Relaxed structures from a DFT study of interstitial Zn near the interface of amorphous HfO2 on amorphous InGaZn4O7

They can include metastable forms and reference structures, such as a clean host or a free molecule. Learned potentials proposed many of the starting structures, and made any amorphous part.

A periodic cell (Ga22Hf80In22O314Zn89, charge +2), relaxed in HSE06:
527
Lattice="11 11 0 -11 11 0 0 0 26.5684" pbc="T T T"
O -6.598 8.639 0.059
O 4.41 8.606 0.084
O -0.077 18.132 0.548
O -0.04 7.074 0.55
O 2.978 17.474 0.626
O 2.928 6.457 0.667
In 1.417 2.398 0.883
O -4.191 8.969 0.867
O -1.258 9.485 0.891
O 9.697 9.704 0.894
In 1.448 13.562 0.851
O 6.737 8.95 0.97
Zn 0.153 10.81 1.039
Zn -3.639 7.1 1.092
Zn -3.694 18.098 1.13
O -4.796 5.532 1.304
O 1.905 9.998 1.327
O -4.84 16.537 1.329
Zn -8.057 8.364 1.396
Zn 2.853 8.363 1.407
O -9.037 9.972 1.443
Zn -5.065 12.799 1.399
O 1.248 4.388 1.461
In -2.987 10.514 1.549
O -5.798 10.978 1.486
O 5.227 11.008 1.487
Zn 5.863 12.853 1.471
O 1.29 15.528 1.462
In 7.878 10.493 1.695
Zn 4.437 16.968 1.932
Zn 4.41 6.017 1.98
O -0.133 12.607 2.016
Zn 0.214 21.405 1.972
O -0.16 1.451 2.129
Zn 3.333 11.105 2.075
Zn -0.826 7.895 2.18
Zn -7.603 11.091 2.177
Zn -0.865 18.749 2.194
O -3.165 12.442 2.268
O 7.776 12.446 2.325
Zn -5.395 9.176 2.46
Zn 5.453 9.157 2.534
O -8.394 12.842 2.51
O 2.628 12.894 2.459
O -5.599 14.203 2.594
O 5.354 14.302 2.598
O -2.092 4.083 2.729
Zn -4.07 4.379 2.72
O -2.114 15.145 2.713
Zn -4.1 15.356 2.718
Ga -1.715 2.32 2.848
O -2.565 7.22 2.782
O -6.673 7.809 2.792
Ga -1.698 13.38 2.771
O -2.605 18.296 2.841
O 4.179 7.798 2.863
Zn 1.465 5.154 3.183
Zn 1.471 16.21 3.22
O 3.445 5.41 3.61
O -3.91 9.968 3.555
O 6.967 9.958 3.632
O 3.451 16.478 3.619
O 0.097 17.551 3.645
O 0.119 6.494 3.663
Zn 0.984 12.863 3.718
In -7.261 14.21 3.737
O -0.424 20.353 3.688
Zn 0.987 1.877 3.787
In 3.708 14.246 3.758
O -0.734 9.168 3.919
O 3.958 10.569 3.941
O -6.97 10.561 4.012
In -1.95 5.692 4.144
In -2.009 16.718 4.167
O 1.733 3.546 4.449
Zn -2.775 8.653 4.406
Zn -5.181 11.23 4.402
Zn 5.708 11.271 4.415
O 1.708 14.567 4.425
O -1.041 12.885 4.499
Ga 3.755 18.14 4.485
O -1.044 1.87 4.578
O -3.908 4.876 4.641
Ga 3.591 7.033 4.619
O 2.175 8.356 4.584
Zn 7.991 8.707 4.615
O -3.947 15.887 4.637
O 2.279 19.351 4.597
Zn -0.868 10.944 4.723
Ga 0.476 19.009 4.712
Ga 0.394 7.944 4.78
Zn 10.171 10.939 4.807
O -5.992 13.074 5.049
O 4.987 13.096 5.048
Ga 2.727 10.039 5.142
O -9.688 11.31 5.13
O 1.282 11.326 5.087
Ga -8.21 10.051 5.201
Zn -4.646 14.364 5.514
Zn 6.361 14.37 5.521
O -2.707 7.192 5.67
O -5.907 7.411 5.685
O 5.055 7.415 5.669
O -2.766 18.192 5.7
Zn 1.05 4.705 5.92
O -0.951 4.966 5.881
Zn 1.006 15.677 5.947
O -0.991 15.969 5.865
Zn -4.461 6.143 6.113
O 8.846 10.322 6.054
O -2.081 10.437 6.133
Zn -1.445 14.06 6.104
Zn -4.524 17.129 6.129
Zn -1.432 3.077 6.156
O 2.402 6.103 6.261
O -4.962 10.863 6.382
O 5.992 10.858 6.382
O 2.267 17.043 6.427
O 0.023 18.984 6.474
O 0.088 7.926 6.583
Ga 1.196 1.368 6.678
Ga 1.185 12.347 6.657
O -3.235 13.432 6.749
O 7.767 13.4 6.731
Zn -5.613 8.996 6.777
Zn 5.316 8.987 6.78
Zn -6.319 12.3 6.783
Zn 4.669 12.331 6.796
O 0.485 3.017 6.94
O 3.293 9.535 6.861
O -7.631 9.554 6.897
Ga 7.68 11.49 6.926
O 0.442 13.983 6.93
O -5.653 15.515 6.911
O 5.345 15.517 6.908
Ga -3.299 11.521 6.962
In -1.537 6.579 7.339
In -1.545 17.58 7.332
Zn -0.805 9.566 7.373
O -8.145 12.144 7.428
O 2.85 12.147 7.415
Zn -0.789 20.569 7.38
Zn 3.694 5.295 7.518
Zn 3.682 16.284 7.517
Zn 1.985 7.659 7.563
Zn 1.926 18.584 7.618
O 0.031 0.349 7.68
O 0.143 11.28 7.728
O -3.378 5.539 7.991
O -3.377 16.533 7.997
O -4.648 8.349 8.38
O 6.334 8.343 8.359
In -4.421 14.665 8.442
Ga -8.317 10.45 8.476
Ga 2.663 10.469 8.471
O -5.754 13.024 8.512
O 5.247 13.029 8.521
In 6.561 14.679 8.453
Zn 0.643 3.899 8.744
O -0.325 5.579 8.743
O 7.715 11.243 8.729
Zn 0.649 14.896 8.731
O -0.314 16.589 8.726
O -1.596 19.384 8.737
O -1.601 8.393 8.754
O 1.479 9.086 8.846
O -3.295 11.271 8.767
O 1.411 20.108 8.76
O 2.61 4.154 8.915
O 3.492 6.897 8.858
O 2.611 15.139 8.942
O 3.493 17.905 8.901
Zn -7.682 13.354 9.214
Zn 3.323 13.353 9.239
Ga 0.234 0.924 9.434
Zn -6.355 8.355 9.494
Zn 4.632 8.356 9.489
Ga 0.257 11.925 9.458
In -4.251 6.469 9.63
O -6.81 10.248 9.62
O 4.197 10.254 9.591
Zn -5.258 11.541 9.632
Zn 5.751 11.528 9.615
In -4.261 17.46 9.626
O -0.308 2.593 9.824
In 7.712 9.338 9.793
In -3.285 9.353 9.812
O -8.97 11.752 9.82
O 2.057 11.774 9.844
O -0.301 13.594 9.819
O -5.65 15.903 10.04
O 5.366 15.902 10.046
In -0.053 8.944 10.293
In -0.051 19.95 10.301
O -0.872 10.871 10.391
O 10.113 10.87 10.375
Zn -2.744 12.363 10.445
Zn 8.267 12.357 10.42
O -3.636 14.131 10.413
O 7.374 14.124 10.406
In 3.306 5.518 10.466
Ga -0.721 5.93 10.476
In 3.316 16.508 10.478
Ga -0.717 16.932 10.462
O -2.566 6.12 10.889
O -4.927 7.993 10.879
O 6.073 7.996 10.863
O -2.564 17.123 10.877
O -6.935 13.085 11.041
O 0.54 18.133 11.046
O 0.523 7.133 11.073
O -4.093 10.985 11.101
O 6.925 10.981 11.079
O 4.087 13.086 11.06
Zn 5.581 14.346 11.381
Zn -5.436 14.351 11.369
O -2.061 8.868 11.492
In -7.674 10.985 11.543
In 3.332 10.987 11.539
O -2.057 19.861 11.477
Zn -2.568 4.269 11.64
Zn -2.569 15.275 11.638
O -0.57 4.559 11.719
O -0.571 15.566 11.71
Zn -0.23 2.627 11.782
Zn -0.228 13.636 11.777
O -9.407 9.801 11.915
O 1.597 9.818 11.938
O 3.709 6.938 12.047
O 2.31 4.609 12.09
O 2.306 15.607 12.096
O 3.718 17.913 12.088
Zn 2.053 7.969 12.17
Zn -1.571 10.623 12.243
Zn 9.41 10.619 12.233
Zn 2.061 18.954 12.168
O -1.914 12.606 12.294
O 9.082 12.601 12.289
Zn -8.248 13.677 12.41
Zn 2.755 13.675 12.413
Zn -2.7 18.39 12.545
Zn -2.698 7.394 12.555
Ga -5.832 7.955 12.588
Ga 5.165 7.959 12.575
O -6.293 9.742 12.594
O 4.718 9.748 12.577
Zn -4.631 10.786 12.949
Zn 6.373 10.792 12.931
O 1.025 1.835 12.985
O 1.025 12.842 12.979
Zn 0.552 5.458 13.084
Zn 0.565 16.446 13.079
O -5.855 15.014 13.173
O 5.149 15.017 13.178
O -4.455 7.036 13.435
O 6.54 7.032 13.419
O -7.274 11.948 13.459
O 3.721 11.942 13.467
O -2.816 4.104 13.564
Zn 3.482 5.103 13.639
O -2.817 15.105 13.562
Zn 3.489 16.112 13.639
Zn -9.964 10.872 13.698
Zn 1.046 10.872 13.697
O 1.391 7.128 13.777
O -4.457 12.62 13.786
O 6.54 12.619 13.776
O 1.387 18.127 13.773
O -1.446 6.663 13.887
O -0.799 9.981 13.884
Ga -2.73 13.275 13.86
Ga 8.267 13.275 13.853
O -1.454 17.665 13.883
O -0.8 20.981 13.871
Zn -4.506 5.091 13.982
Zn -4.509 16.089 13.975
Zn -0.257 8.13 14.334
O -3.836 9.597 14.293
O 7.165 9.597 14.278
Zn -0.26 19.128 14.325
O 2.959 3.204 14.415
O 2.96 14.205 14.414
O -0.067 4.272 14.649
Zn -6.929 10.269 14.614
Zn 4.072 10.268 14.61
O -0.069 15.271 14.639
O -6.488 8.213 14.734
O 4.511 8.21 14.714
Hf -6.188 13.237 14.684
Hf 4.809 13.237 14.683
O -8.824 9.739 14.894
O 2.181 9.733 14.898
Hf 1.139 2.699 14.992
Hf 1.137 13.696 14.989
O -1.705 12.532 15.188
O 9.291 12.529 15.18
Hf -1.722 16.26 15.344
Hf -1.719 5.266 15.355
O 3.102 5.764 15.446
Hf 2.571 7.721 15.417
Hf -2.261 10.336 15.379
Hf 8.735 10.338 15.369
Hf 2.571 18.721 15.415
Hf 6.504 7.849 15.517
Hf -4.49 7.85 15.531
O 3.097 16.766 15.452
O -3.73 5.899 15.62
O -10.035 11.873 15.621
O 0.969 11.865 15.606
O -3.734 16.9 15.612
O -6.231 11.695 16.024
O 4.774 11.694 16.024
O -5.888 14.776 16.043
O 5.106 14.776 16.041
O -2.529 8.351 16.114
O -2.536 19.353 16.104
O -2.801 3.772 16.246
O 0.64 7.95 16.159
O -2.807 14.771 16.242
O 0.637 18.953 16.151
O -0.756 10.003 16.625
O -3.468 11.467 16.558
O 7.538 11.461 16.561
O -0.761 21.004 16.615
O 1.837 3.312 16.82
O 1.829 14.311 16.814
Hf -9.701 10.275 16.864
Hf 1.303 10.276 16.863
O -5.612 6.568 17.019
O 5.382 6.563 17.012
O -5.128 9.105 17.017
O 5.867 9.098 17.003
Hf 3.39 4.633 17.121
O -1.183 6.03 17.143
Hf 3.385 15.626 17.122
O -1.187 17.027 17.132
O -8.109 8.757 17.192
O 2.896 8.762 17.19
Hf -2.271 13.072 17.225
Hf 8.735 13.074 17.219
Hf -4.408 4.713 17.375
Hf -4.407 15.716 17.368
Hf -0.921 19.04 17.44
Hf -0.912 8.044 17.46
Hf -5.157 11.07 17.671
Hf 5.845 11.06 17.666
O -0.749 3.502 18.071
O -9.061 11.677 18.102
O 1.941 11.688 18.084
O -0.748 14.505 18.056
Hf -6.524 7.929 18.178
Hf 4.469 7.922 18.177
O -0.851 1.028 18.296
O 2.976 6.219 18.321
O -0.857 12.032 18.304
O 7.244 13.846 18.331
O -3.755 13.867 18.335
O 2.985 17.212 18.335
Hf 0.915 2.294 18.511
Hf 0.906 13.288 18.514
O 4.882 15.247 18.497
O -6.116 15.256 18.5
O 0.319 9.39 18.646
O 0.314 20.384 18.63
O -3.325 5.812 18.756
O -3.317 16.83 18.761
O -2.253 8.665 18.92
O -2.253 19.648 18.916
O -6.29 9.883 18.969
O 4.735 9.862 18.973
O -3.512 11.283 19.017
O 7.484 11.261 19.021
O 2.318 3.787 19.227
Hf -1.453 5.089 19.187
O -5.914 12.487 19.219
O 5.091 12.464 19.222
O 2.321 14.775 19.209
Hf -1.438 16.079 19.182
O 0.32 17.846 19.346
O 0.313 6.852 19.352
Hf 9.354 10.596 19.549
Hf -1.643 10.601 19.573
O -5.375 7.428 19.832
O 5.615 7.387 19.824
Hf 1.855 5.674 20.074
Hf -6.816 14.218 20.086
Hf 4.176 14.197 20.074
Hf 1.86 16.651 20.078
Hf -3.348 18.611 20.237
Hf -3.34 7.664 20.274
Hf -3.796 12.977 20.313
Hf 7.198 12.964 20.308
Hf 1.051 19.726 20.342
O -2.366 3.624 20.386
Hf 1.059 8.756 20.367
O -2.344 14.617 20.379
O 0.639 1.982 20.521
O 0.635 12.973 20.524
O 2.749 7.563 20.632
O 2.398 10.289 20.594
Hf 4.357 10.94 20.568
Hf -6.648 10.967 20.567
O -0.064 4.652 20.736
O -8.599 10.247 20.664
O -0.048 15.654 20.721
O 2.745 18.543 20.651
O 8.983 12.111 20.836
O -1.998 6.397 20.91
O -2.023 12.108 20.854
O -2.007 17.37 20.92
O -0.126 21.318 21.031
O -0.123 10.326 21.06
O -5.109 14.398 21.115
O 5.892 14.41 21.089
O 3.591 5.014 21.177
O -7.687 12.648 21.183
O 3.342 12.638 21.198
O 3.55 15.936 21.199
O -2.65 9.507 21.294
O 8.363 9.483 21.292
O -4.843 11.512 21.433
O 6.162 11.486 21.44
Hf -0.98 2.721 21.542
Hf -0.983 13.712 21.565
Hf 4.683 7.346 21.655
Hf -6.313 7.404 21.664
O -6.259 9.442 21.893
O 4.732 9.397 21.894
Hf -9.433 11.692 21.85
Hf 1.59 11.699 21.859
O -0.029 18.948 22.042
O 6.726 7.918 22.121
O -4.273 7.951 22.144
O -0.051 7.979 22.072
O 1.398 5.931 22.307
O 1.41 16.906 22.325
Hf -0.766 5.878 22.433
Hf -0.772 16.865 22.437
Hf 6.652 9.961 22.649
O -5.323 5.892 22.659
O 5.731 5.859 22.672
Hf -4.36 10.012 22.676
O -3.144 13.522 22.674
O 7.799 13.508 22.651
Hf -1.103 20.828 22.807
O -0.164 1.186 22.939
Hf -1.094 9.865 22.864
Hf 6.517 15.104 22.918
O 1.778 3.288 23.001
O 1.627 9.723 23.04
O -0.158 12.133 22.957
O 1.734 14.201 22.961
Hf -4.46 15.042 22.972
Hf 3.001 4.728 23.133
O -9.587 9.732 23.126
Hf 2.943 15.627 23.13
O -0.725 3.904 23.204
O -0.69 14.927 23.187
O -2.741 5.5 23.377
O 3.55 7.199 23.361
O -2.717 16.471 23.44
O 3.575 18.394 23.376
Hf 1.554 18.687 23.447
Hf 1.529 7.707 23.456
O 8.292 10.882 23.511
O -2.708 10.883 23.558
O -6.382 14.482 23.642
O 4.637 14.464 23.635
O -2.135 19.218 23.749
O -2.159 8.281 23.805
O -8.663 11.963 23.803
O 2.366 11.975 23.822
Hf -3.871 7.088 24.099
Hf -3.905 18.045 24.074
O -5.281 11.619 24.263
O 5.747 11.601 24.278
Hf 0.565 2.512 24.453
O -0.037 6.706 24.467
O -4.905 8.906 24.475
O 6.131 8.898 24.469
Hf 7.626 12.53 24.515
Hf 0.54 13.443 24.498
O -0.035 17.728 24.478
Hf -3.24 12.504 24.639
O -0.204 9.661 24.766
O 2.466 16.7 24.818
Zn -1.886 4.18 24.875
O 2.451 5.619 24.891
Hf -6.961 12.892 24.86
Hf 4.051 12.882 24.879
O 7.211 14.602 24.92
Zn -1.853 15.122 24.874
O -0.415 20.806 24.864
O -3.824 14.567 24.968
Hf -9.188 10.438 25.091
Hf 1.86 10.415 25.052
O -1.453 13.111 25.112
O -1.519 1.96 25.151
O -5.394 6.134 25.259
O 5.597 6.122 25.262
O 2.16 8.384 25.271
O 2.055 19.398 25.306
Hf -7.077 7.17 25.436
Hf 3.878 7.117 25.485
O 2.35 2.863 25.641
Hf -1.129 8.076 25.643
O 2.424 13.924 25.611
Hf -1.17 19.042 25.603
O -0.091 4.08 25.722
O 0.021 15.119 25.727
O -7.356 11.033 25.768
O 3.709 11.021 25.767
O -2.782 6.954 25.897
O -2.832 18.021 25.926
O 0.718 0.903 26.034
Hf -5.42 10.207 26.023
Zn 9.775 11.243 26.037
Hf 5.611 10.151 26.05
O 0.826 11.906 26.052
O 7.495 11.252 26.236
Zn 5.948 15.412 26.24
O -3.695 11.393 26.304
Zn -5.098 15.397 26.259
Hf 1.07 5.575 26.411
O -5.915 13.613 26.38
O 5.193 13.592 26.356
Hf 1.108 16.67 26.377
